Calculated properties

We ran PBEsol on cubic Laves phase Al₂Ce and found that its unit-cell edge length a is 7.874 Å. As measured, Al2Ce (Fd-3m) has a = 8.064 Å (C15 Cu2Mg type).
When the point defect Br_{Se} (next to 3 Ga) in GaInSe₂ (No. 186) (under -1.5% of biaxial strain in the (0001) plane, 6.25% Br) is calculated with PBE+D3(BJ), the unit-cell edge length a is 3.831 Å, the lattice parameter c is 16.57 Å, the ⟨d⟩ from the doped site to its 3 NNs is 2.666 Å and the per-atom volume change ΔV/V_0 is 0.270 %.